tetragonal Ba2AgO4 [I4/mmm] was studied in PBEsol, where its elastic constant C44 equals 38.38 GPa, its ν (Hill average) equals 0.301, its polycrystalline longitudinal sound velocity equals 4.983 km/s, its S-wave velocity of the polycrystalline material equals 2.657 km/s and its elastic Debye temperature θ_D equals 352.9 K.
Within SevenNet-0 (machine-learned potential), rhombohedral RbLaTl2I6 [R3] is found to have an elastic constant C44 of 2.07 GPa, a ν (Hill average) of 0.420, a polycrystalline longitudinal sound velocity of 1.443 km/s, a S-wave velocity of the polycrystalline material of 0.537 km/s and an elastic Debye temperature θ_D of 48.36 K.
trigonal MgZn7SSe7 [P3m1] was studied in PET-MAD-S 1.6 (machine-learned potential), where its elastic constant C44 equals 21.93 GPa, its ν (Hill average) equals 0.304, its polycrystalline longitudinal sound velocity equals 4.448 km/s, its S-wave velocity of the polycrystalline material equals 2.359 km/s and its elastic Debye temperature θ_D equals 276.9 K.
Within MACE-MPA-0 (machine-learned potential), tetragonal LaTi2NiPd [I4mm] is found to have an elastic constant C44 of 20.59 GPa, a ν (Hill average) of 0.390, a polycrystalline longitudinal sound velocity of 4.206 km/s, a S-wave velocity of the polycrystalline material of 1.788 km/s and an elastic Debye temperature θ_D of 222.5 K.
Within rVV10, trigonal Hf2SnPtSe8 [P3m1] is found to have an elastic constant C44 of 10.65 GPa and a ν (Hill average) of 0.265.
Within PET-MAD-S 1.6+D3(BJ) (machine-learned potential), rhombohedral La3Se2SF3 [R32] is found to have an elastic constant C44 of 30.71 GPa, a ν (Hill average) of 0.304, a polycrystalline longitudinal sound velocity of 4.810 km/s, a S-wave velocity of the polycrystalline material of 2.551 km/s and an elastic Debye temperature θ_D of 309.6 K.
tetragonal Sr2Pt2GaGe [P4mm] was studied in SevenNet-l3i5 (machine-learned potential) (remark: doubtful: it relaxed to a cell whose proportions differ from the given one's by over 8%), where its elastic constant C44 equals 12.78 GPa, its ν (Hill average) equals 0.342, its polycrystalline longitudinal sound velocity equals 2.626 km/s, its S-wave velocity of the polycrystalline material equals 1.287 km/s and its elastic Debye temperature θ_D equals 145.6 K.
Within PET-OMAD-S (machine-learned potential), W4SiC2P [P-6m2] is found to have an elastic constant C44 of 157.1 GPa, a ν (Hill average) of 0.343, a polycrystalline longitudinal sound velocity of 5.032 km/s, a S-wave velocity of the polycrystalline material of 2.462 km/s and an elastic Debye temperature θ_D of 353.7 K.
rhombohedral In3Al2N3As2 [R3m] was studied in PET-OMat-S (machine-learned potential), where its elastic constant C44 equals 25.23 GPa, its ν (Hill average) equals 0.355, its H_V (empirical estimate) equals 4.018 GPa, its polycrystalline longitudinal sound velocity equals 4.718 km/s, its S-wave velocity of the polycrystalline material equals 2.240 km/s and its elastic Debye temperature θ_D equals 283.7 K.
Within MACE-MPA-0 (machine-learned potential), trigonal dititanium nitride [P-3m1] (remark: doubtful: the cell is unstable against strain in DFT) is found to have an elastic constant C44 of 30.79 GPa, a ν (Hill average) of 0.331, a polycrystalline longitudinal sound velocity of 7.312 km/s, a S-wave velocity of the polycrystalline material of 3.678 km/s and an elastic Debye temperature θ_D of 530.4 K.
trigonal WPt2S2Se4 [P3m1] was studied in rVV10, where its elastic constant C44 equals 17.95 GPa and its ν (Hill average) equals 0.266.
Within PET-MAD-S 1.6 (machine-learned potential), trigonal CaMg2P2O8 [P-3] is found to have an elastic constant C44 of 27.33 GPa, a ν (Hill average) of 0.337, a polycrystalline longitudinal sound velocity of 6.992 km/s, a S-wave velocity of the polycrystalline material of 3.467 km/s and an elastic Debye temperature θ_D of 487.8 K.
Within PET-OMat-S (machine-learned potential), rhombohedral CsRbK2ZnP2 [R3m] is found to have an elastic constant C44 of 3.55 GPa, a ν (Hill average) of 0.317, a polycrystalline longitudinal sound velocity of 2.961 km/s, a S-wave velocity of the polycrystalline material of 1.534 km/s and an elastic Debye temperature θ_D of 151.2 K.
tetragonal LiYTe2 [P4/mmm] was studied in PET-MAD-S 1.6 (machine-learned potential), where its elastic constant C44 equals 19.73 GPa, its ν (Hill average) equals 0.243, its polycrystalline longitudinal sound velocity equals 4.012 km/s, its S-wave velocity of the polycrystalline material equals 2.336 km/s and its elastic Debye temperature θ_D equals 251.7 K.
CaAuAs [P63mc] was studied in BEEF-vdW, where its elastic constant C44 equals 18.30 GPa, its ν (Hill average) equals 0.306, its polycrystalline longitudinal sound velocity equals 3.406 km/s, its S-wave velocity of the polycrystalline material equals 1.802 km/s and its elastic Debye temperature θ_D equals 209.2 K.
Within Stillinger-Weber (force field), trigonal Cd8S5Te3 [P3m1] is found to have an elastic constant C44 of 27.29 GPa, a ν (Hill average) of 0.267, a polycrystalline longitudinal sound velocity of 4.093 km/s, a S-wave velocity of the polycrystalline material of 2.309 km/s and an elastic Debye temperature θ_D of 252.0 K.